According to HSE06 (relaxed in HSE06), F_O in a-InGaZnO4 (at an O site with original bond lengths of 1.85 and 1.86 Å (Ga–O) and 2.11 Å (Zn–O)) (remark: a learned potential made the glass; not checked against measurements; one site in one model) has a Fermi level, counted upwards from the conduction band minimum, at which the ion takes two electrons and parts into a neutral O vacancy and a distant ion (charge +1) of 0.46 eV.